DFT results

Formula, Symmetry, Functional, Remark, E_f [eV per atom]
ordered Hf₀.₅Zr₀.₅O₂, "P2₁/m, No. 11", PBE, doubtful: it includes the strain energy of another functional's geometry, -3.48